Simulation summary

Calculations on W on Hf's site next to Y on Hf's site in HfZrO4 (Pc) (polar orthorhombic phase, Hf and Zr in alternate (001) planes, charge 0, spin 1/2, about C1 symmetry, nucleus: Zr with 7 O at 2.02 to 2.27 Å, 3.41 Å from the atom with the most spin) with PBEsol on HSE06 geometries (remark: not checked against measurements; the sign means little, as η is near 1) yield a ⁹¹Zr nuclear quadrupole coupling constant (NQCC) of 23.4 MHz.
Calculations on La substituting for Zr adjacent to a missing O atom (LaZr–VO) in monoclinic ZrO2 (charge +2, spin 1/2, on the O site with 3 Zr at a mean 2.09 Å, about C1 symmetry, nucleus: Zr with 7 O at 2.07 to 2.22 Å, 4.37 Å from the atom with the most spin) with PBEsol on HSE06 geometries yield a ⁹¹Zr nuclear quadrupole coupling constant (NQCC) of -39.4 MHz and an atomic spin population (Voronoi partitioning) of 0.000 electrons.